{"formula": "K2Pd(OH)6", "sg": "R-3", "xc": "DFT-r2SCAN", "electron density of states mass [m_e]": 2.5, "effective density of conduction states at 300 K [per cm³]": 1e+20, "distance to the next conduction band [eV]": 0.66, "hole mass [m_e]": 6.2, "hole density of states mass [m_e]": 15, "effective density of valence states at 300 K [per cm³]": 1.5e+21}
{"formula": "MgV3P4O14", "sg": "P21/c, no. 14", "xc": "r2SCAN+U", "electron density of states mass [m_e]": 0.56, "effective density of conduction states at 300 K [per cm³]": 1.1e+19, "distance to the next conduction band of its spin [eV]": 0.27, "hole density of states mass [m_e]": 18, "effective density of valence states at 300 K [per cm³]": 1.9e+21, "distance to the next valence band of its spin [eV]": 0.01}